First-principles data

random wurtzite Al0.667Sc0.333N alloy by DFT (r2SCAN) => mean Bader charge on aluminum atoms 2.49 e, mean Bader charge on scandium atoms 1.89 e, mean Bader charge on nitrogen atoms -2.29 e
zirconium trialuminide (Pm3̄m, cubic), vacancy on the Al sublattice by RPBE (remark: the same calculation in r2SCAN missed its lab check on diffusion in compounds) => effective E_f of the defect in stoichiometric material at 300 °C 0.54 eV